Calculated properties

crystal	case	functional	remark	stable charge across the gap of amorphous InGaZnO4 [e]
Ge_Ga substitutional defect near the amorphous SiO2–amorphous InGaZnO4 interface, model 2	4.1 angstroms inside the InGaZnO4 (amorphous) from interface 1	HISS	one site in one model; shallow levels aren't counted	1
Al_Ga with added H near the a-Al2O3/a-InGaZnO4 interface	0.4 angstroms inside the InGaZnO4 (amorphous) from interface 1	HSE06	one site in one model; shallow levels aren't counted	1